First-principles data

- TiMg₂SiO₆ (R3, rhombohedral): SevenNet-0+D3(BJ) (machine-learned potential) compression modulus 176 GPa
- GeSiO₄ (F4̄3m, cubic): LAK heat of formation -2.38 eV atom⁻¹
- Sc3GaN4 (Pmmm): GGA-PBE ρ 4.848 g/cm^3, average nearest-neighbor distance ⟨d_NN⟩ 2.214 Å, a-axis lattice constant 3.160 Å, unit-cell parameter b 4.506 Å, c lattice constant 6.269 Å, mean Ga-site bond distance (CN = 6) 2.217 Å
- VZrHfN₃ (P3m1, trigonal): GGA-PBE (remark: doubtful) near-Fermi-level density of states (DOS, window half-width ≈ 0.2 eV) 0.522 states/eV per atom